Calculated properties

1. ferroelectric LiTaO₃ (R3c), Na incorporated on the Li sublattice: r2SCAN (remark: this charge state isn't settled) shortest Na–O bond length, q = +4 2.14 Å, displacement of Na from the lattice site in charge state +4 1.18 Å, shortest Na–O bond length, q = +3 2.12 Å, displacement of Na from the lattice site in charge state +3 0.87 Å, shortest Na–O bond length, q = +1 2.14 Å, displacement of Na from the lattice site in charge state +1 0.17 Å
2. alpha-SnO (P4/nmm), Na on Sn's site: DD-RSH-CAM shortest Na–O bond length, q = -1 2.29 Å, displacement of Na from the lattice site in charge state -1 0.14 Å
3. ceria (CeO₂) (Fm3̄m), interstitial Na atom: DD-RSH-CAM (remark: this charge state isn't settled) shortest Na–O bond length, q = +1 2.35 Å, shortest Na–O bond length, q = 0 2.37 Å
4. ferroelectric LiNbO3 (R3c), Na on Li's site: r2SCAN (remark: this charge state isn't settled) shortest Na–O bond length, q = +4 2.12 Å, displacement of Na from the lattice site in charge state +4 0.23 Å, shortest Na–O bond length, q = +3 2.09 Å, displacement of Na from the lattice site in charge state +3 0.60 Å